Computed values

rev-vdW-DF2 gives inward diffusion of H at the Nb(110) surface (1.6 H atoms/nm², from its most stable site up to 2.15 Å deep to that 2.15 to 4.3 Å deep) an overall energy barrier without zero-point correction of 0.14 eV, a ZPE-corrected barrier minus uncorrected barrier of -0.05 eV and an attempt frequency at 300 °C of 1.1e+13 s⁻¹.

rev-vdW-DF2 predicts that Hhfac adsorbed on Ru(0001) (Hhfac: hexafluoroacetylacetone (enol)) has a shortest interfacial O–Ru bond, adsorbate O to surface Ru of 2.05 Å, a shortest interfacial C–Ru bond, adsorbate C to surface Ru of 2.13 Å, a length of the longest O-C bond within the adsorbed species of 1.43 Å, a longest carbon-carbon bond length in the adsorbate of 1.53 Å and a length of the longest C-F bond within the adsorbed species of 1.38 Å.

HSE06//r2SCAN+rVV10 gives the removal of one surface atom as SnCl4(g) on hydroxylated rutile SnO2(110), with 4.7 terminal OH and 4.7 bridging OH per nm², after adsorbing 6.2 HCl per nm² (1.29 nm² cell) (remark: not checked against measurements; an upper bound; sensitive to the slab's thickness) an E_rem, lowest value among the sites found, any ligands sourced from the surface of 3.93 eV.

HSE06 on r2SCAN geometries predicts that InP (F-43m) with Te replacing 3.12% of the P atoms (6.1×10²⁰ cm⁻³) (ordered neutral dopants, r2SCAN+rVV10 lattice parameters of the pristine host, spin-orbit coupling neglected) (remark: this method missed its lab check; the sampled k-points may miss some valleys) has an optical band gap widening (undoped host, same electron concentration, jellium background) of 1.061 eV, an optical effective mass of the undoped host with the same number of electrons added in a jellium background of 0.266 m_0 and an unscreened plasma frequency of the undoped host with the same number of electrons in a jellium background of 1.78 eV.

ωB97M-V//r2SCAN+rVV10 predicts that the etch step (*O)3SiF + HF(g) → (*O)2SiF2 + *OH (HF breaking the Si-O back bond) on α-cristobalite SiO2(101) with 4.9 single silanols per nm² (1.63 nm² cell) (remark: r2SCAN+rVV10 missed its lab check on barriers) has an energy barrier from the adsorbed state of 1.60 eV, an energy of the TS referenced to the separated reactants of 0.99 eV and an Eb,rev of 0.87 eV.

rev-vdW-DF2 gives the reaction cyclo[CH(Si)CHCHCHCH]* → (Cp)* + Si* on Si-terminated tetragonal MoSi2(112) (remark: not checked against measurements; the surface itself rearranges) a ΔEr (each adsorbed species calculated separately) of -0.04 eV.

ωB97M-V//r2SCAN+rVV10 predicts that Sn(iPr)(NMe2)3 adsorbed on hydroxylated α-Al2O3(0001), with 15.3 bridging OH per nm² (coverage 0.73 × 10¹⁴ cm⁻², molecular state) (remark: not checked against measurements) has an electronic adsorption energy ΔE_ads, exothermic negative of -1.12 eV.

ωB97M-V/SMD//B3LYP-D4 predicts that cleavage of the Si–O bond of Si(CH₃)₃–OSiH₃, a molecular model of a low-κ organosilicate dielectric, by HF together with HCl in water (with 3 extra waters treated explicitly, 1 mol L⁻¹ preassembled etchant, direct pathway involving no adduct) (remark: this method missed its lab check) has a Gibbs free energy barrier at 25 °C (largest rise from the reactants or any preceding minimum) of 79.8 kJ/mol and a log10 of the Eyring rate constant per bond (s⁻¹) at 25 °C and 1 M preassociated etchant of -1.2.

DFT (r2SCAN) predicts that an O atom (bonded to 1 In and 2 Ga; 2.78 Å from the defect) at an O vacancy holding one H (charge -1; as H on metal; the missing O was bonded to 1 In, 2 Ga and 1 Zn; nearest metals Zn at 1.8 Å, In at 2.2 Å, Ga at 2.4 Å, Ga at 3.1 Å and Zn at 3.4 Å) in amorphous In-Ga-Zn-O (In:Ga:Zn = 1:2:1) (remark: such values missed their lab check; a learned potential made the glass; it may ionize in a larger cell; metals trap two of the electrons, and in HSE06 such forms are almost never as stable as charge +1) has an electric quadrupole coupling constant C_Q of the O-17 nucleus of 5.49 MHz and a ηQ of 0.45.

B2GP-PLYP-D3(BJ)//ωB97X-D3(BJ) gives the gas-phase dissociative electron attachment e⁻ + InH(NMe2)2 → In(NMe2)2 + H⁻ (remark: not checked against measurements) a thermochemical threshold Eth(0 K) of 2.35 eV.

r2SCAN + spin-orbit coupling predicts that La₃Pd₄ in R3̄ (r2SCAN-relaxed structure) has a Sharvin conductance per unit area through the (0001) plane of 0.386 ×10¹⁵ S/m², a Sharvin conductance per unit area through the (101̄0) plane of 0.240 ×10¹⁵ S/m², a Sharvin conductance per unit area through the (112̄0) plane of 0.241 ×10¹⁵ S/m² and a Sharvin conductance per unit area through the (101̄1) plane of 0.361 ×10¹⁵ S/m².

PBEsol (partly with r2SCAN force constants) + T-matrix and Boltzmann transport gives an iron interstitial in 4H-silicon carbide (4H, q = -2, without phonon-carrier scattering, isotropic average) (remark: the same calculation in r2SCAN missed its lab check on dopants that give free carriers; the defect's scattering is probably a little low; from a small supercell, whose images affect the defect strongly) a defect concentration for a 10% reduction in lattice thermal conductivity at 300 K of 4.3e+18 cm⁻³ and a defect concentration for a 50% reduction in lattice thermal conductivity at 300 K of 6.7e+19 cm⁻³.

detailed balance with unit sticking on rev-vdW-DF2 gives the acetylacetonate species Zn(C₂H₅)(acac) adsorbed on the (111) face of rhodium (acac: acetylacetonate) (remark: this method missed its lab check on binding energies) a log10(kd/s⁻¹) for desorption at 200 °C of -5.2, a log10(kd/s⁻¹) for desorption at 300 °C of -0.8 and a log10(kd/s⁻¹) for desorption at 400 °C of 2.2.

ωB97M-V//ωB97X-D3(BJ) predicts that the gas-phase oxidative addition Ru(C2H5)Cp(CO) + NH3 → RuH(C2H5)(NH2)Cp(CO) (remark: this method missed its lab check on activation energies) has a ΔH‡ (298 K, singlet path, vs. separated reactants) of 103.0 kJ/mol.

DFT (r2SCAN) gives an In atom (bonded to 5 O at 2.04 to 2.28 Å) in amorphous In-Ga-Zn oxide (In:Ga:Zn = 2:2:1) (defect-free, quenched sample 2) (remark: such values missed their lab check, which had only other elements; a learned potential made the glass) a ¹¹⁵In quadrupolar coupling constant C_Q of -162 MHz and a ηQ of 0.73.

r2SCAN+rVV10 predicts that HfO₂ with the tetragonal P42/nmc structure (in-plane lattice fixed to the polar phase's (011) plane at +3% biaxial strain, most stable orientation of this phase) (remark: not checked against measurements; the tetragonal cell is distorted, and is tetragonal only on average) has a direction-averaged optical permittivity of 4.67.